Calculated properties

Lu₂Br₃ in C2/m by r²SCAN+rVV10 shifted to the HSE06 gap → refractive index at 589 nm (at 9° from a) 2.62, refractive index at 589 nm (along b) 3.00, refractive index at 589 nm (nearly perpendicular to the ab plane) 3.54
C13H13N3O2 in P21 by r²SCAN+rVV10 shifted to the HSE06 gap → refractive index at 589 nm (at 32° from a) 1.84, refractive index at 589 nm (at 35° from c) 1.95, refractive index at 589 nm (along b) 2.21
C₁₂H₁₂CuN₂O₂S in P1̄ by r²SCAN+rVV10 shifted to the HSE06 gap → refractive index at 589 nm (at 15° from a) 1.78, refractive index at 589 nm (at 22° from c) 1.90, refractive index at 589 nm (at 30° from b) 1.93
MnCr₂V₃P₆O₂₄ in P1 by r²SCAN+U shifted to the HSE06 gap → refractive index at 589 nm (at 45° from b) 1.72, refractive index at 589 nm (at 48° from a) 1.75, refractive index at 589 nm (at 25° from c) 1.86
La₂N₂S in C2/c by r²SCAN shifted to the HSE06 gap → refractive index at 589 nm (at 22° from a) 3.00, refractive index at 589 nm (along b) 3.18, refractive index at 589 nm (at 11° from c) 3.22
HgSb₂F₁₂ in P1̄ by r²SCAN+rVV10 shifted to the HSE06 gap → refractive index at 589 nm (at 44° from c) 1.53, refractive index at 589 nm (at 39° from b) 1.53, refractive index at 589 nm (at 45° from a) 1.54
MnBaBr₄ in I4₁/amd by r²SCAN+U+rVV10 shifted to the HSE06 gap → refractive index at 589 nm (across c) 1.75, refractive index at 589 nm (along c) 1.80
CaSrBr₄ in P2/m by r²SCAN+rVV10 shifted to the HSE06 gap → refractive index at 589 nm (perpendicular to the bc plane) 1.76, refractive index at 589 nm (along b) 1.79, refractive index at 589 nm (along c) 1.79